[DFT-PBEsol] Si(110) covered with hydrogen except at the reacting site, band of the antisymmetric deformation of SiH3 bonded to Si (2 modes per cell) at the reacting site before the step SiH3* → SiH* + H2(g) (at two bonded surface atoms (Si-SiH3 and Si-H)), cell area 1.3 nm²: intensity-weighted mean harmonic frequency = 883 cm⁻¹
[DFT-PBEsol] alpha-cristobalite SiO₂ (101) surface carrying 4.9 × 10¹⁴ single silanols/cm², band of the O-H stretch of weakly hydrogen-bonded OH bonded to Si (3 modes per cell) at the reacting site after the step O-H* + SiMe3Cl → O-SiMe2Cl* + CH4, cell area 1.6 nm² (remark: such values missed their lab check in r2SCAN+rVV10; the product may have lower forms): intensity-weighted mean harmonic frequency = 3536 cm⁻¹